formula, system, theory, remark, result
methylated a-SiO2 (SiOCH model) with 2.8 Si-CH3 and 1.4 OH per nm², "reaction Ru(tmm)(CO)3 → Ru(tmm)(CO)2* + CO (Ru(tmm)(CO)3 = tricarbonyl(trimethylenemethane)ruthenium) at a full inhibitor layer of bis(dimethylamino)dimethylsilane (bound by SiMe2(NMe2)2 + H* → SiC4H12N* + C2H7N; 0.7 per nm²), cell footprint 1.45 nm², gas pressure set to 10 Pa", transition-state theory on r2SCAN+rVV10, "not checked against measurements; a spectator ligand has slipped on or left its metal; from a constrained structure, not a true saddle; one patch of a glass that a learned potential made; the constraint may raise the top; the slab may have a lower form; the true top may be higher; with estimated vibrations", log10 of the rate constant from the adsorbed state in s⁻¹ at 250 °C -10.4
"hydroxylated m-HfO2(-111) (2.3 terminal OH/nm², 2.3 bridging OH/nm²)", "reaction Ru(tmm)(CO)3 → Ru(tmm)(CO)2* + CO (Ru(tmm)(CO)3 = tricarbonyl(trimethylenemethane)ruthenium) at a full inhibitor layer of (dimethylamino)trimethylsilane (bound by SiMe3(NMe2) + H* → SiC3H9* + C2H7N; 3.1 per nm²), less one molecule per cell,, 1.31 nm² surface unit cell", r2SCAN+rVV10, the reference layer relaxed to a lower form, "q_B(reacting O, TS) from Bader charge analysis -1.22 e; q_B(reacting Ru, TS) from Bader charge analysis 0.92 e; q_B(reacting C, TS) from Bader charge analysis 1.12 e"
bare TiN(100), "RuO4 adsorbed on a full inhibitor layer of 1-hexyne (bound by BuCCH → C6H9* + ½ H2; 5.6 per nm²), less one molecule per cell,, 1.78 nm² cell, gas at 10 Pa", transition-state theory on optB88-vdW//r2SCAN+rVV10, "not checked against measurements; its electronic state is in doubt; the adsorbed precursor is ionized, so this holds only at about one per cell; with estimated vibrations", "log10 θ_eq of the intact molecule at 250 °C, neglecting reactions -2.2"
bare W(110) surface, "reaction [C4H9S]* + MoO2(acac)2 → acac* + [C4H9S]MoO2(acac) (MoO2(acac)2 = bis(acetylacetonato)dioxomolybdenum) at a full inhibitor layer of butanethiol (bound by BuSH → C4H9S* + ½ H2; 6.1 per nm²), less one molecule per cell,, cell footprint 1.48 nm², gas pressure set to 10 Pa", transition-state theory on r2SCAN+rVV10, "not checked against measurements; from a constrained structure, not a true saddle; its electronic state is in doubt; the final products' energy is unknown; the reference layer relaxed to a lower form; with estimated vibrations", "log10 of the site-normalized net reaction rate in s⁻¹ at 150 °C, with competing channels neglected -33.5; log10 of the site-normalized net reaction rate in s⁻¹ at 250 °C, with competing channels neglected -28.3; log10 of the site-normalized net reaction rate in s⁻¹ at 350 °C, with competing channels neglected -24.7"
bare Ru(0001) surface, "reaction Hf(NMe2)4 → C8H23HfN4* + H* (by C-H scission; Hf(NMe2)4 = tetrakis(dimethylamido)hafnium) at a full inhibitor layer of 1,3-diisopropylimidazol-2-ylidene (bound by IiPr → C9H15N2* + ½ H2; 1.9 per nm²), less one molecule per cell,, cell footprint 1.57 nm², gas pressure set to 10 Pa", transition-state theory on optB88-vdW//r2SCAN+rVV10, "not checked against measurements; from a constrained structure, not a true saddle; the top may be a constrained point on the way into the layer; with estimated vibrations", log10 of the rate constant from the adsorbed state in s⁻¹ at 250 °C 5.9; log10(k_rev/s⁻¹) at 250 °C 6.0; decadic logarithm of the reaction probability per incident molecule at 250 °C -1.6
bare Cu(111) surface, "HfCl4 adsorbed on a full inhibitor layer of 1,2-ethanedithiol (bound by ethanedithiol → C2H5S2* + ½ H2; 6.1 per nm²), cell footprint 1.48 nm², gas pressure set to 10 Pa", transition-state theory on r2SCAN+rVV10, not checked against measurements; with estimated vibrations, "log10 θ_eq of the intact molecule at 250 °C, neglecting reactions -6.4"